DFT results

amorphous In-Ga-Zn oxide (In:Ga:Zn = 3:2:1), O atom (bonded to 1 In, 1 Ga and 1 Zn; 2.65 Å from the defect) at an O vacancy holding one H (charge +1; as H on metal; the missing O was bonded to 2 In and 1 Zn; nearest metals In at 1.9 Å, Zn at 2.3 Å, In at 2.6 Å, Ga at 2.9 Å and Ga at 3.3 Å) by DFT (r2SCAN) (remark: such values missed their lab check; a learned potential made the glass; includes a lasting rearrangement of the glass) => oxygen-17 quadrupolar coupling C_Q 4.38 MHz, asymmetry parameter of the nuclear quadrupole interaction 0.63
a-InGaZnO4, O atom (bonded to 1 In, 1 Ga and 1 Zn; 2.93 Å from the defect) at interstitial H (charge -1; as a hydroxyl; nearest metals Zn at 2.6 Å, Zn at 2.7 Å, In at 2.7 Å, Ga at 3.1 Å and Ga at 3.3 Å) by LAK on r2SCAN geometries (remark: such values missed their lab check; a learned potential made the glass; metals trap two of the electrons, and in HSE06 such forms are almost never as stable as charge +1; includes a lasting rearrangement of the glass) => oxygen-17 quadrupolar coupling C_Q 4.06 MHz
amorphous Ga-Zn oxide (Ga:Zn = 2:1), O atom (bonded to 3 Ga at 1.87 to 1.93 Å) (the higher in coupling of 2 such), defect-free, quenched sample 1 by HSE06 on r2SCAN geometries (remark: such values missed their lab check; a learned potential made the glass) => oxygen-17 quadrupolar coupling C_Q 5.88 MHz
amorphous In-Ga-Zn oxide (In:Ga:Zn = 1:3:2), O atom (bonded to 1 In, 1 Ga and 2 Zn; 2.98 Å from the defect) at an O vacancy holding two H (charge 0; as two H on metals; the missing O was bonded to 1 Ga and 3 Zn; nearest metals Ga at 1.8 Å, Zn at 2.0 Å, Zn at 2.2 Å, Zn at 2.2 Å and Ga at 3.0 Å) by HSE06 on r2SCAN geometries (remark: such values missed their lab check; a learned potential made the glass) => oxygen-17 quadrupolar coupling C_Q -2.96 MHz
a-InGaZnO (In:Ga:Zn = 2:1:3), O atom (bonded to 2 In and 2 Ga; 3.50 Å from the defect) at an O vacancy (charge 0; the missing O was bonded to 2 In, 1 Ga and 1 Zn; nearest metals In at 1.9 Å, In at 2.2 Å, Ga at 2.4 Å, Zn at 3.0 Å and Zn at 3.4 Å) by LAK on r2SCAN geometries (remark: such values missed their lab check; a learned potential made the glass; includes a lasting rearrangement of the glass; the sign means little, as η is near 1) => oxygen-17 quadrupolar coupling C_Q 1.42 MHz
a-InGaZnO (In:Ga:Zn = 4:1:1), O atom (bonded to 2 In and 2 Zn; 3.13 Å from the defect) at an O vacancy (charge 0; the missing O was bonded to 3 In and 1 Zn; nearest metals In at 1.7 Å, In at 2.1 Å, Zn at 2.3 Å, In at 2.4 Å and Zn at 3.3 Å) by DFT (r2SCAN) (remark: such values missed their lab check; a learned potential made the glass; it may ionize in a larger cell; the sign means little, as η is near 1) => oxygen-17 quadrupolar coupling C_Q 2.62 MHz, asymmetry parameter of the nuclear quadrupole interaction 0.95
amorphous Ga-Zn-O with Ga:Zn = 5:1, O atom (bonded to 3 Ga at 1.86 to 1.94 Å), quenched sample no. 2, free of defects by HSE06 on r2SCAN geometries (remark: such values missed their lab check; a learned potential made the glass) => oxygen-17 quadrupolar coupling C_Q 6.47 MHz
a-Ga2O3, O atom (bonded to 3 Ga at 1.86 to 2.09 Å), quenched sample no. 3, free of defects by DFT (r2SCAN) (remark: such values missed their lab check; a learned potential made the glass) => oxygen-17 quadrupolar coupling C_Q 6.32 MHz, asymmetry parameter of the nuclear quadrupole interaction 0.34
a-In2O3, O atom (bonded to 4 In; 3.08 Å from the defect) at interstitial H (charge -1; as H on metal; nearest metals In at 1.8 Å, In at 2.2 Å, In at 2.8 Å, In at 3.4 Å and In at 3.5 Å) by DFT (r2SCAN) (remark: such values missed their lab check; a learned potential made the glass; usually not the lowest form at this charge) => oxygen-17 quadrupolar coupling C_Q 1.51 MHz, asymmetry parameter of the nuclear quadrupole interaction 0.64
amorphous In-Ga oxide (In:Ga = 1:2), O atom (bonded to 1 In and 3 Ga; to 3 Ga without the defect; 3.74 Å from the defect) at an O vacancy (charge 0; the missing O was bonded to 1 In and 2 Ga; nearest metals Ga at 1.4 Å, Ga at 2.0 Å, In at 2.1 Å, Ga at 3.4 Å and Ga at 3.4 Å) by LAK on r2SCAN geometries (remark: such values missed their lab check; a learned potential made the glass) => oxygen-17 quadrupolar coupling C_Q 2.29 MHz
amorphous In-Ga-Zn oxide (In:Ga:Zn = 5:1:6), O atom (bonded to 3 In and 1 Zn; 3.38 Å from the defect) at an O vacancy holding two H (charge +2; as one H on metal and a hydroxyl; the missing O was bonded to 1 In and 3 Zn; nearest metals Zn at 1.8 Å, In at 2.0 Å, Zn at 2.4 Å, Zn at 2.4 Å and In at 3.6 Å) by DFT (r2SCAN) (remark: such values missed their lab check; a learned potential made the glass; includes a lasting rearrangement of the glass) => oxygen-17 quadrupolar coupling C_Q 2.56 MHz, asymmetry parameter of the nuclear quadrupole interaction 0.85
amorphous In-Ga-Zn oxide (In:Ga:Zn = 10:1:1), O atom (bonded to 4 In; 3.00 Å from the defect) at an O vacancy holding one H (charge +1; as H on metal; the missing O was bonded to 3 In; nearest metals In at 2.1 Å, In at 2.2 Å, In at 2.3 Å, In at 3.5 Å and In at 3.8 Å) by DFT (r2SCAN) (remark: such values missed their lab check; a learned potential made the glass) => oxygen-17 quadrupolar coupling C_Q 1.86 MHz, asymmetry parameter of the nuclear quadrupole interaction 0.82
amorphous In-Ga-Zn oxide (In:Ga:Zn = 1:1:4), O atom (bonded to 1 Ga and 2 Zn; 3.98 Å from the defect) at an O vacancy holding one H (charge -1; as H on metal; the missing O was bonded to 1 In and 3 Zn; nearest metals Zn at 1.6 Å, Zn at 1.8 Å, In at 2.0 Å, Zn at 2.1 Å and Zn at 3.5 Å) by HSE06 on r2SCAN geometries (remark: such values missed their lab check; a learned potential made the glass; it may ionize in a larger cell; metals trap two of the electrons, and in HSE06 such forms are almost never as stable as charge +1) => oxygen-17 quadrupolar coupling C_Q 5.54 MHz
a-InGaZnO (In:Ga:Zn = 3:1:2), O atom (bonded to 4 In; 3.31 Å from the defect) at an O vacancy (charge 0; the missing O was bonded to 3 In and 1 Zn; nearest metals Zn at 1.5 Å, In at 2.0 Å, In at 2.4 Å, In at 2.7 Å and In at 3.4 Å) by DFT (r2SCAN) (remark: such values missed their lab check; a learned potential made the glass; includes a lasting rearrangement of the glass) => oxygen-17 quadrupolar coupling C_Q 2.87 MHz, asymmetry parameter of the nuclear quadrupole interaction 0.27
a-InGaZnO (In:Ga:Zn = 1:3:6), O atom (bonded to 2 Ga and 2 Zn; 3.34 Å from the defect) at an O vacancy holding one H (charge -1; as H on metal; the missing O was bonded to 1 Ga and 2 Zn; nearest metals Ga at 1.5 Å, Zn at 1.7 Å, Zn at 1.8 Å, Zn at 2.7 Å and Ga at 3.3 Å) by LAK on r2SCAN geometries (remark: such values missed their lab check; a learned potential made the glass; metals trap two of the electrons, and in HSE06 such forms are almost never as stable as charge +1) => oxygen-17 quadrupolar coupling C_Q -3.02 MHz
a-InGaZnO (In:Ga:Zn = 3:1:1), O atom (bonded to 1 In, 1 Ga and 2 Zn; 2.91 Å from the defect) at an O vacancy holding one H (charge +1; as H on metal; the missing O was bonded to 3 In and 1 Ga; nearest metals Ga at 1.7 Å, In at 2.3 Å, In at 2.6 Å, In at 2.7 Å and In at 3.3 Å) by LAK on r2SCAN geometries (remark: such values missed their lab check; a learned potential made the glass; the sign means little, as η is near 1) => oxygen-17 quadrupolar coupling C_Q -1.95 MHz
amorphous In-Zn-O with In:Zn = 1:3, O atom (bonded to 4 Zn; 3.16 Å from the defect) at an O vacancy holding one H (charge -1; as H on metal; the missing O was bonded to 1 In and 3 Zn; nearest metals In at 1.4 Å, Zn at 1.8 Å, Zn at 2.1 Å, Zn at 2.7 Å and Zn at 3.3 Å) by HSE06 on r2SCAN geometries (remark: such values missed their lab check; a learned potential made the glass; it may ionize in a larger cell; metals trap two of the electrons, and in HSE06 such forms are almost never as stable as charge +1) => oxygen-17 quadrupolar coupling C_Q 1.94 MHz
a-InGaZnO (In:Ga:Zn = 4:2:3), O atom (bonded to 2 In and 1 Ga; 3.64 Å from the defect) at an O vacancy holding two H (charge +2; as one H on metal and a hydroxyl; the missing O was bonded to 3 In and 1 Zn; nearest metals In at 2.0 Å, Zn at 2.1 Å, In at 2.3 Å, In at 2.7 Å and Ga at 3.1 Å) by DFT (r2SCAN) (remark: such values missed their lab check; a learned potential made the glass) => oxygen-17 quadrupolar coupling C_Q 4.01 MHz, asymmetry parameter of the nuclear quadrupole interaction 0.47
amorphous Ga-Zn-O with Ga:Zn = 1:2, O atom (bonded to 1 Ga and 3 Zn; 3.22 Å from the defect) at an O vacancy holding one H (charge -1; as H on metal; the missing O was bonded to 2 Ga and 1 Zn; nearest metals Zn at 1.6 Å, Ga at 1.8 Å, Zn at 3.0 Å, Ga at 3.2 Å and Zn at 3.3 Å) by DFT (r2SCAN) (remark: such values missed their lab check; a learned potential made the glass; metals trap two of the electrons, and in HSE06 such forms are almost never as stable as charge +1) => oxygen-17 quadrupolar coupling C_Q 2.99 MHz, asymmetry parameter of the nuclear quadrupole interaction 0.45
amorphous Ga-Zn oxide (Ga:Zn = 1:1), O atom (bonded to 2 Ga and 2 Zn; to 2 Ga and 1 Zn without the defect; 2.44 Å from the defect) at an O vacancy holding two H (charge 0; as two H on metals; the missing O was bonded to 2 Ga and 1 Zn; nearest metals Ga at 1.8 Å, Zn at 1.9 Å, Ga at 2.2 Å, Zn at 3.2 Å and Ga at 3.2 Å) by LAK on r2SCAN geometries (remark: such values missed their lab check; a learned potential made the glass) => oxygen-17 quadrupolar coupling C_Q 2.09 MHz
a-InGaZnO (In:Ga:Zn = 1:1:2), O atom (bonded to 1 In, 1 Ga and 2 Zn; to 1 In, 1 Ga and 1 Zn without the defect; 3.74 Å from the defect) at an O vacancy holding two H (charge 0; as two H on metals; the missing O was bonded to 2 In and 2 Zn; nearest metals Zn at 2.1 Å, Zn at 2.2 Å, In at 2.2 Å, In at 2.5 Å and Zn at 3.5 Å) by LAK on r2SCAN geometries (remark: such values missed their lab check; a learned potential made the glass; the sign means little, as η is near 1) => oxygen-17 quadrupolar coupling C_Q 2.47 MHz
a-InGaZnO (In:Ga:Zn = 2:1:1), O atom (bonded to 3 In and 1 Ga; 3.33 Å from the defect) at interstitial H (charge +1; as a hydroxyl; nearest metals Ga at 2.5 Å, In at 2.6 Å, In at 2.6 Å, Zn at 2.8 Å and In at 2.9 Å) by LAK on r2SCAN geometries (remark: such values missed their lab check; a learned potential made the glass; the sign means little, as η is near 1) => oxygen-17 quadrupolar coupling C_Q 2.02 MHz
a-InGaZnO (In:Ga:Zn = 2:2:1), O atom (bonded to 3 In and 1 Zn at 2.12 to 2.34 Å), quenched sample no. 2, free of defects by DFT (r2SCAN) (remark: such values missed their lab check; a learned potential made the glass) => oxygen-17 quadrupolar coupling C_Q -2.63 MHz, asymmetry parameter of the nuclear quadrupole interaction 0.21
amorphous In-Ga oxide (In:Ga = 3:1), O atom (bonded to 2 In and 1 Ga; 2.97 Å from the defect) at interstitial H (charge -1; as H on metal; nearest metals In at 1.8 Å, In at 2.0 Å, Ga at 2.8 Å, In at 3.0 Å and Ga at 3.7 Å) by LAK on r2SCAN geometries (remark: such values missed their lab check; a learned potential made the glass; usually not the lowest form at this charge) => oxygen-17 quadrupolar coupling C_Q 5.41 MHz